{"formula": "BeZr2SiS", "sg": "P-6m2", "xc": "DFT (r2SCAN)", "mass per unit volume [g/cm3]": 5.20, "E_coh [eV per atom]": 5.75, "DOS at the Fermi level [per eV per atom]": 0.251}
{"formula": "Al2MgH8", "sg": "C2", "xc": "hybrid DFT (HSE06)", "calculated Eg^dir [eV]": 3.85}